DFT results

According to r2SCAN+rVV10, a surface Y atom (bonded to 4 O and 3 F; 1.3 Å below the surface's top heavy atom; one of 8 alike) of bixbyite-phase Y2O3 (111) surface after fluorination (9.3 × 10¹⁴ F atoms/cm²) (remark: one of several forms of this termination) has a shortest Y–O bond of 2.21 Å, a maximum Y–O bond length of 2.30 Å, a shortest Y–F bond of 2.34 Å and a maximum Y–F bond length of 2.55 Å.